SevenNet-0+D3(BJ) (machine-learned potential) gives ClHOTh [R-3m, rhombohedral] a C<sub>44</sub> of 4.33 GPa and a ν<sub>H</sub> of 0.298.
r²SCAN+SOC predicts that TaMo4 [I4/mmm] has a volume of 16.1 A^3/atom.
PBEsol predicts that Fe2Co4NiPtB4 [Amm2] has a ν<sub>H</sub> of 0.340, a speed of sound (longitudinal, polycrystalline) of 6.333 km s⁻¹, a v<sub>t</sub> (polycrystal) of 3.116 km s⁻¹ and a Debye temperature Θ<sub>D</sub> from the average sound velocity of 500.7 K.
PBEsol gives NaSr2LaS4 [P2/m] a CBM effective mass of 0.49 m0.
PBEsol predicts that Pt6ZnGa [Cmmm] has a volume of 14.8 A^3/atom.
HSE06 gives In<sub>3</sub>NaP<sub>2</sub>Te<sub>2</sub> [P-4m2, tetragonal] (-3% biaxial strain in the (001) plane) a calculated smallest direct gap of 1.237 eV, a strain-induced change in total energy of 11.97 meV atom⁻¹ and a direction-averaged in-plane stress σ<sub>ip</sub> (positive for tension) of -2.114 GPa.
HSEsol gives Ga<sub>4</sub>N<sub>3</sub>P [P3m1, trigonal] a lowest ω<sub>opt</sub>(Γ) (< 0 if imaginary) of 73.89 cm⁻¹.
mBJ gives Mg<sub>3</sub>Se<sub>2</sub>Te<sub>3</sub>Zn<sub>2</sub> [Imm2, orthorhombic] a CBM effective mass of 0.24 m0.
PBEsol predicts that HfO<sub>6</sub>Pt<sub>2</sub> [P-31m, trigonal] has an enthalpy of formation of -1.55 eV per atom.
r2SCAN predicts that NaO<sub>8</sub>W<sub>2</sub>Y [I-4, tetragonal] (remark: without LO-TO splitting) has a top zone-centre optical mode of 924 cm⁻¹.
PBEsol predicts that HfO<sub>8</sub>SiSn<sub>2</sub> [Cmm2, orthorhombic] has a static dielectric constant ε<sub>0</sub> of 15.6.
PBEsol predicts that Cu2SiS2Te [Imm2] (at 16 GPa) (remark: doubtful) has an ε<sub>∞</sub> (isotropic average) of 10.69 and a static refractive index n(0) averaged over directions of 3.270.
HSE06 predicts that AuHfSn [F-43m, cubic] has a calculated E<sub>g</sub> of 0.00 eV.
SevenNet-0+D3(BJ) (machine-learned potential) predicts that Cd<sub>2</sub>O<sub>3</sub>Zn [Cmc2<sub>1</sub>, orthorhombic] has an enthalpy of formation of -1.19 eV per atom.
rVV10 gives ordered MoSe<sub>1.5</sub>Te<sub>0.5</sub> [P-6m2, hexagonal] a lowest ω<sub>opt</sub>(Γ) (< 0 if imaginary) of 15.81 cm⁻¹.
r2SCAN predicts that BaHfO<sub>8</sub>Sb<sub>2</sub> [C2/m, monoclinic] (remark: doubtful: two programs disagree under PBEsol) has an enthalpy of formation of -2.25 eV per atom.